Computed values

compound & space group & theory & ΔH$_{f}$ [eV atom⁻¹] \\
\hline
PtMo2Se2Te4 & P-6m2 & rev-vdW-DF2 & -0.13 \\
rhombohedral Al4 Ca1 Cd1 Ge2 & R$\bar{3}$m, no. 166 & PET-OMat-S (machine-learned potential) & -0.11 \\